First-principles data

compound; space group; theory; remark; alloy formation enthalpy from the Fm-3m parent compounds YSb and ScSb [meV per atom]
Y2ScSb3; Immm, #71; DFT-LDA; doubtful: it includes the strain energy of another functional's geometry; 17.98